1. am-InGaZnO4, O atom (bonded to 3 Ga; 3.04 Å from the defect) at interstitial H (charge -1; as a hydroxyl; nearest metals Ga at 2.5 Å, Ga at 2.5 Å, Ga at 2.8 Å, Ga at 2.9 Å and In at 3.0 Å): r²SCAN (remark: such values missed their lab check; a learned potential made the glass; metals trap two of the electrons, and in HSE06 such forms are almost never as stable as charge +1; includes a lasting rearrangement of the glass) C_Q (e²qQ/h) of ¹⁷O 3.85 MHz, electric-field-gradient (EFG) asymmetry η 0.76